Calculated properties

r²SCAN+rVV10 gives a C atom (in C3H9Si; bonded to 3 H and Si; one of 3 alike) of the adsorbed product of the step O-H* + SiMe3(NMe2) → O-SiMe3* + HNMe2 on hydroxylated α-Al₂O₃(1-102) (4.1 terminal OH/nm², 4.1 bridging OH/nm²) (at a coverage of 0.82/nm²) (remark: the product may have lower forms) an interatomic distance between bonded C and H atoms of 1.09 Å, an interatomic distance between bonded C and Si atoms of 1.87 Å and a height h above the top non-H atom of the adsorbate-free slab of 2.1 Å.